DD-PBE0 on HSE06 geometries predicts that N<sub>i</sub>-Ga<sub>Al</sub> in w-AlN (charge state +1, S = 1, approximately Cs symmetry) has a sum of Al atomic spin populations of 0.12 electrons, a sum of Ga atomic spin populations of 0.03 electrons and a sum of N atomic spin populations of 1.85 electrons.
r2SCAN on HSE06 geometries gives F<sub>O</sub>-F<sub>O</sub> in alpha-Al<sub>2</sub>O<sub>3</sub> [R-3c] (spin-1/2 center with charge -1 and roughly C1 symmetry) (remark: this charge is never the stable one) a sum of Al atomic spin populations of 0.66 electrons, a sum of F atomic spin populations of 0.05 electrons and a sum of O atomic spin populations of 0.29 electrons.